First-principles data

compound	symmetry	method	remark	formation energy [eV/atom]
rhombohedral AlCu4Ag2	R3m, rhombohedral	rVV10	doubtful: it includes the strain energy of another functional's geometry	0.08
rhombohedral MoMnSc2O6	R3, rhombohedral	PBEsol	doubtful	-2.61
monoclinic PtPd3S8	C2/m, monoclinic	HSE06	doubtful: it includes the strain energy of another functional's geometry	-0.17
monoclinic InAl2Sn3Ba6	Cm, monoclinic	PET-OMat-S (machine-learned potential)	-	-0.38